First-principles data

formula	symmetry	theory	result
SrAgI3Br3	P1	SOGGA	volume 39 Å³ per atom
SnCdS2	#164	r2SCAN	hole effective mass (harmonic mean over directions) 0.505 mₑ